Computed values

SCAN run on Sn₂TeSe₂S₄ (space group C2, No. 5) finished: hole mass (harmonic mean over directions) = 0.831 m_e
optB88-vdW run on TaAu₃SeTe₃ (space group R3m, No. 160) finished: hole mass (harmonic mean over directions) = 0.340 m_e
LMBJ run on ZnCa₂O₃ (space group Cc, No. 9) (remark: doubtful) finished: hole mass (harmonic mean over directions) = 4.687 m_e
r²SCAN run on Bi₃K₃Te₂SSe₃ (space group Cm, No. 8) (remark: doubtful) finished: hole mass (harmonic mean over directions) = 0.815 m_e
MGGAC run on RhAuSe₂ (space group R3̄m, No. 166) finished: hole mass (harmonic mean over directions) = 0.863 m_e
r²SCAN run on Hf₃Si₄C₇ (space group R3m, No. 160) (remark: doubtful) finished: hole mass (harmonic mean over directions) = 2.427 m_e
vdW-DF-cx run on NaAsTe₂ (space group R3̄m, No. 166) finished: hole mass (harmonic mean over directions) = 0.403 m_e, shear modulus (Hill average) = 17.94 GPa, Young's modulus (Hill average) = 45.00 GPa, elastic constant C11 = 69.51 GPa, elastic constant C12 = 18.59 GPa
PBEsol run on Zn₃Mg₂SeTe₄ (space group R3m, No. 160) finished: hole mass (harmonic mean over directions) = 0.262 m_e, shear modulus (Hill average) = 18.87 GPa, Young's modulus (Hill average) = 49.81 GPa, elastic constant C11 = 76.79 GPa, elastic constant C12 = 33.07 GPa